Simulation summary

first transition state in the aqueous cleavage of the Hf-O bond of Hf(OH)3-OAl(OH)2(H2O) (a cluster model of doped or mixed HfO2) by HCl, 3 further explicit waters, etchant at 1 mol/L, its parts already together, a path on which the metal first binds the new group; at this point: Hf-Cl forms by ωB97M-V/SMD//B3LYP-D4 → Hf-O Wiberg bond order (bond to the leaving group) 0.43, intrinsic atomic orbital charge on the central Hf 1.77 e, intrinsic atomic orbital charge on the leaving O -0.85 e, Hf-Cl Wiberg bond order (forming bond) 0.15
third transition state in the aqueous cleavage of the Hf-O bond of Hf(OH)3-OAl(OH)2(H2O) (a cluster model of doped or mixed HfO2) by H2O2 (keeping its O-O bond), 3 further explicit waters, etchant at 1 mol/L, a path on which the metal first binds the new group; at this point: Hf-O forms and 3 H transfers by ωB97M-V/SMD//B3LYP-D4 → Hf-O Wiberg bond order (bond to the leaving group) 0.39, intrinsic atomic orbital charge on the central Hf 1.70 e, intrinsic atomic orbital charge on the leaving O -0.86 e, Hf-O Wiberg bond order (forming bond) 0.55
the transition state in the aqueous cleavage of the Hf-O bond of Hf(OH)3-OHf(OH)3 (a cluster model of HfO2) by OH⁻, 3 further explicit waters, etchant at 1 mol/L, hydrolysis; at this point: Hf-O breaks by ωB97M-V/SMD//B3LYP-D4 → Hf-O Wiberg bond order (bond to the leaving group) 0.06, intrinsic atomic orbital charge on the central Hf 1.74 e, intrinsic atomic orbital charge on the leaving O -0.90 e
second transition state in the aqueous cleavage of the Hf-O bond of Hf(OH)3-OSi(OH)3 (a cluster model of a silicate of Hf) by HF, 3 further explicit waters, etchant at 1 mol/L, a path on which the metal first binds the new group; at this point: 2 H transfers by ωB97M-V/SMD//B3LYP-D4 → Hf-O Wiberg bond order (bond to the leaving group) 0.44, intrinsic atomic orbital charge on the central Hf 1.78 e, intrinsic atomic orbital charge on the leaving O -0.95 e
the first intermediate in the aqueous cleavage of the Hf-O bond of Hf(OH)3-OHf(OH)3 (a cluster model of HfO2) by H2O2 (keeping its O-O bond), 3 further explicit waters, etchant at 1 mol/L, a path on which the metal first binds the new group; at this point: with the bond whole and a new group other than water on the metal by ωB97M-V/SMD//B3LYP-D4 → Hf-O Wiberg bond order (bond to the leaving group) 0.50, intrinsic atomic orbital charge on the central Hf 1.73 e, intrinsic atomic orbital charge on the leaving O -0.82 e
the second transition state in the aqueous cleavage of the Hf-O bond of Hf(OH)3-OHf(OH)3 (a cluster model of HfO2) by acetic acid, 3 further explicit waters, etchant at 1 mol/L, a path on which the metal first binds the new group; at this point: H transfer by ωB97M-V/SMD//B3LYP-D4 → Hf-O Wiberg bond order (bond to the leaving group) 0.26, intrinsic atomic orbital charge on the central Hf 1.72 e, intrinsic atomic orbital charge on the leaving O -0.74 e
first TS in the Hf-O bond-breaking reaction of HF2⁻(aq) with the HfO2 model cluster Hf(OH)3-OHf(OH)3, no further explicit waters, etchant at 1 mol/L, a path on which the metal first binds the new group; at this point: Hf-F forms and H transfer by ωB97M-V/SMD//B3LYP-D4 → Hf-O Wiberg bond order (bond to the leaving group) 0.89, intrinsic atomic orbital charge on the central Hf 1.82 e, intrinsic atomic orbital charge on the leaving O -0.87 e, Hf-F Wiberg bond order (forming bond) 0.06
transition state in the aqueous cleavage of the Hf-O bond of Hf(OH)3-OHf(OH)3 (a cluster model of HfO2) by acid hydrolysis with H3O⁺, no further explicit waters, etchant at 1 mol/L, hydrolysis; at this point: Hf-O breaks by ωB97M-V/SMD//B3LYP-D4 → Hf-O Wiberg bond order (bond to the leaving group) 0.04, intrinsic atomic orbital charge on the central Hf 1.93 e, intrinsic atomic orbital charge on the leaving O -0.84 e